First-principles data

1. As₂MoNb (No. 44), 1 + 1 superlattice: LAK E_form -0.44 eV atom⁻¹